* CoHf3NbSb2Ti2 (space group Amm2, no. 38): r2SCAN meta-GGA mean density of states in a window of roughly ±0.4 eV centred on E_F 0.672 states/eV per atom, G_Hill 75.84 GPa, Young's modulus (Voigt–Reuss–Hill average) 192.6 GPa, alloy formation enthalpy from the P-62m parent compounds Hf3Ti3CoSb2 and Hf3Nb3CoSb2 -4.443 meV atom⁻¹, Poisson's ratio from the Hill-averaged bulk and shear moduli 0.270, speed of sound (longitudinal, polycrystalline) 4.916 km/s
* Ta2W2O11 (space group R-3m), sheet, 2 layers: rVV10 cleavage energy 0.6 J/m^2
* SrZrSe3 (space group Pnma), (010) surface, 5.9 Å film: HSE06 hybrid DFT calculated direct band gap 2.351 eV
* Co2NiRu2Si10 (space group C2/m, no. 12), (110) face, 9.1 Å film: rMS-RPBEl mean density of states in a window of roughly ±0.2 eV centred on E_F 0.373 states/eV per atom
* N2W (space group P6422, no. 181): HSE06 hybrid DFT calculated band gap 1.6 eV
* CdPb5S6 (space group C2/m, no. 12), (010) face, 18.5 Å film: HSE06 hybrid DFT calculated direct band gap 1.218 eV
* Fr4ClBr3 (space group Pm-3m), Se substituting for Br, 1 in 12: DD-r²SCANH calculated energy gap between occupied and unoccupied states 3.829 eV, total magnetic moment per cell 1 Bohr magnetons, largest on-site spin moment 0.518 Bohr magnetons
* AsBiSc2Zr2 (space group I4mm, no. 107), tin atom occupying a bismuth lattice site (SnBi), 1 in 5: DFT (PBEsol) substitution energy -0.2 eV
* Ag2Na2Se4Th (space group C2/m, no. 12), (001) face, 13.9 Å film: HISS calculated band gap 2.4 eV
* CaO6SrTi2 (space group I-42m, no. 121), (100) face, 5.4 Å film: BEEF-vdW (remark: doubtful: it includes the strain energy of another functional's geometry) surface energy 0.8 J/m^2
* BaInBi4 (space group F-43m): rev-vdW-DF2 (remark: doubtful) mean density of states in a window of roughly ±0.4 eV centred on E_F 0.558 states/eV per atom
* Al3InN4 (space group Cmmm, no. 65), scandium atom occupying an indium lattice site (ScIn), 1 in 4: DFT (PBEsol) substitution energy -5.0 eV
* Sc4Pd2AuGa (space group R-3m), (10-10) surface, 6.7 Å film: r2SCAN meta-GGA mean density of states in a window of roughly ±0.2 eV centred on E_F 0.613 states/eV per atom
* AsN2O2Sb (space group P1, no. 1): DFT-LDA (remark: doubtful: it relaxed to a cell whose proportions differ from the given one's by over 8%) volume per atom 16 Å^3/atom
* AuTiZn2, (110) thin film, about 9 Å thick, with Mg for the outermost Zn: vdW-DF2 calculated band gap 0.0 eV
* Tl3SbAs2Te6 (space group C2/m): HSE06 hybrid DFT calculated band gap 0.6 eV